With DFT-r2SCAN, we obtain for Cd4Cr6O13 in I-43m a highest spin magnetic moment among all atomic sites of 2.860 μB.

With rev-vdW-DF2, we obtain for trigonal ScGe2SbTe5 in P3m1 (+0.75% biaxial strain in the (0001) plane) an average electron effective mass of 0.27 mₑ.

Calculations on tetragonal AlInLi2Se4 in I-4 with PET-MAD-S 1.6 (machine-learned potential) yield a volume per atom of 24.8 A^3/atom.

Calculations on trigonal Zn6SeS2Te3 in P31m with DFT-PBE yield a cell parameter a of 7.168 angstrom, a lattice parameter c of 6.796 angstrom, a ρ_calc of 5.042 g/cm^3 and a mean NN distance of 2.460 angstrom.